First-principles data

Formula & Space group & Theory & Remark & Average electron effective mass [m₀] \\
\hline
CaMg2Se3 & Immm & DFT-r2SCAN & doubtful & 0.46 \\
Al$_4$Se$_3$SH$_4$ & P1 & optB88-vdW & doubtful & 0.74 \\
K$_2$Te$_5$ & C2/m & DFT-r2SCAN & - & 0.16 \\
CsRb$_2$Na$_3$P$_2$ & R$\bar{3}$m & DFT-PBEsol & - & 0.10 \\
GaAl$_6$Sb$_4$As$_3$ & R3m & DFT-PBEsol & - & 0.08 \\
K$_3$Na$_3$H$_4$F$_2$ & Cm & DFT-PBEsol & - & 0.62 \\
Sn$_4$HgPbS$_2$Te$_4$ & Cm & DFT-r2SCAN & - & 0.32 \\
Al$_3$PAs$_2$ & P3m1 & DFT (LDA) & - & 0.31 \\
Be2PbZnTe4 & P3m1 & MGGAC & - & 0.73 \\
Na$_2$ClI & I$\bar{4}$2d & DFT (LDA) & - & 0.38 \\
Mg3Te2Se & Immm & DFT-r2SCAN & doubtful & 0.25 \\
KRbPdH2 & Cmcm & DFT (LDA) & - & 0.31 \\
Ca$_2$CdZn$_2$Te$_5$ & I$\bar{4}$m2 & AM05+U & - & 0.17 \\
CsAcTeSe & R3m & DFT-PBEsol & - & 0.55 \\
In$_2$GaAl$_3$P$_6$ & P$\bar{4}$m2 & DFT-PBEsol & doubtful & 0.36 \\
RbBe$_3$ZnPAs$_2$ & Pmm2 & DFT-HSE06 & - & 0.31 \\
ZnAl$_4$As$_4$S & R3m & AM05 & doubtful & 0.16 \\
LaYCN$_2$O$_2$ & P3m1 & TASK & doubtful & 1.62 \\
Cs$_4$BeSb$_2$ & R$\bar{3}$m & DFT-PBEsol & - & 0.29 \\
KScZr2O6 & Imm2 & AM05 & - & 1.53 \\
FrYS$_2$ & P6$_3$/mmc & DFT-r2SCAN & - & 0.49 \\
SnSi$_5$C$_6$ & C222 & r2SCAN+rVV10 & - & 0.31 \\
RaMg$_2$SeS$_2$ & Immm & DFT-PBEsol & - & 0.40 \\
Ba$_2$AuP & Fm$\bar{3}$m & TASK & - & 0.21 \\